DFT results

compound	space group	functional	remark	mixing energy relative to SrAlGe and SrGaGe in the P-6m2 structure [meV/atom]
ordered SrAl0.75Ga0.25Ge	P-6m2	r²SCAN	doubtful: the cell and its end members may not have kept one structure	1.064